Crystal	Symmetry	System	Functional	Remark	Electron affinity [eV]
ordered TiNCl0.5Br0.5	Pmm2	atomically thin sheet, 1L	r²SCAN+rVV10	doubtful	5.57